Relaxed structures from a DFT study of the gas-phase protolysis SiBr3NH2 + NH3 → SiBr2(NH2)2 + HBr

They can include metastable forms and fragments. Learned potentials proposed many of the starting structures.

A free molecule (3 Br, 2 H, 1 N and 1 Si atoms, singlet), relaxed in ωB97X-D3(BJ):
7
pbc="F F F"
N 0.699 0.45 0.789
H 1.231 1.282 0.582
H 0.497 0.339 1.77
Si -0.282 -0.263 -0.383
Br -0.761 -2.298 0.271
Br -2.197 0.762 -0.75
Br 0.813 -0.272 -2.28
